DFT results

| Formula | Case | Method | Remark | Result |
|---|---|---|---|---|
| a free-standing (110) film of 6 cation layers cut from tetragonal (P42/nmc) HfO2 | indexed on a 3.6 × 3.6 × 5.2 Å cell, with 2 × (O replaced by NH) on each face per 26 Å² cell | one-shot HSE06 on r2SCAN+rVV10 orbitals and geometries | not checked against measurements; it may have no barrier to the lower form; only metastable | specific surface energy (mean of both faces, relative to the crystal and free NH3 and H2O at 0 K) 3.03 J m-2; relative energy ΔE with the bulk m-phase (P21/c) and isolated NH3 and H2O at 0 K as reference states 974.7 meV per cation |
| a free-standing (-101) film of 8 cation layers cut from monoclinic (P21/c) ZrO2 | at +1.5% biaxial strain, bare | r2SCAN on r2SCAN+rVV10 geometries | not checked against measurements | specific surface energy (mean of both faces, relative to the equally strained crystal) 1.39 J m-2; energy relative to the unstrained bulk monoclinic (P21/c) phase 409.1 meV per cation; energy of the equally strained parent crystal relative to the unstrained bulk monoclinic (P21/c) phase 14.9 meV per cation; absolute vacuum-level difference between the two surfaces 0.00 eV |
| freestanding Hf0.5Zr0.5O2 membrane with (110) faces and 6 cation layers, derived from the tetragonal P42/nmc polymorph | indexed on a 3.6 × 3.6 × 5.2 Å cell, Hf and Zr in alternate planes, with 2 H2O taken up on each face per 26 Å² cell | HSE06 on r2SCAN+rVV10 geometries | the same calculation in r2SCAN+rVV10 missed its lab check; it may have no barrier to the lower form; only metastable | specific surface energy (mean of both faces, relative to the crystal and free H2O at 0 K) -0.13 J m-2; integral adsorption energy per H2O, starting from the uncovered film (negative for exothermic uptake) -1.588 eV |